PBEsol, harmonic run on Zn2AlSbN4 (Pc) finished: PBEsol highest phonon frequency ω_max = 775 cm-1, largest imaginary phonon frequency from PBEsol (shown as negative, 0 if none) = 0 cm-1, lowest Γ-point optical phonon frequency (PBEsol, negative if imaginary) = 106 cm-1, Sb-projected mean phonon frequency from PBEsol = 206 cm-1, Sb-sublattice mean force constant with the PBEsol functional = 468 N/m
a fit to the RPA's screening (on r2SCAN's bands) run on BaHgSnS4 (Ama2) finished: range-separation parameter μ = 1.22 Å⁻¹
HSE06 run on KLiSiF6 (P-31c) finished: theoretical electronic band gap = 9.87 eV
DD-r2SCANH with spin-orbit coupling run on Ba2ZrTiO6 (Amm2) finished: DD-r²SCANH Eg(min. direct) − Eg(fundamental) = 0.36 eV
r2SCAN+rVV10 run on BaAgSb (P63/mmc) finished: average electron effective mass = 0.30 m₀
r²SCAN run on Cs4MgBr6 (I4/mcm) finished: volume per atom = 44.7 Å³ per atom
HSE06 run on RaHfS3 (I4/mcm) finished: theoretical lowest direct bandgap = 1.85 eV
r²SCAN run on Na3Br3(ClO2)2 (C2/m) finished: E_f = -0.73 eV atom⁻¹
r²SCAN run on LuZn2 (Imma) finished: theoretical electronic band gap = 0.00 eV
r²SCAN run on La2NiFeO6 (C2/m) finished: net spin moment = 0.00 μB/atom
perturbation theory (r2SCAN) run on LiSrP (P63/mmc), temperature: 600, bands: hse06, carriers: electrons, doping: 19 finished: high-frequency dielectric constant used as input to AMSET = 7.0
r2SCAN+rVV10 run on LuZrSb (I4/mmm) finished: spin polarization P of the electric current (P < 0 for minority spin) = 0.0 %, r.m.s. velocity on the Fermi surface = 3.45 10⁵ m/s, minimum plasma frequency over all directions = 2.89 eV, resistivity × mean free path (ρλ) = 15.5 10⁻¹⁶ Ω m², ρλ along the best axis = 13.4 10⁻¹⁶ Ω m², ρ0λ along the worst transport axis = 22.4 10⁻¹⁶ Ω m²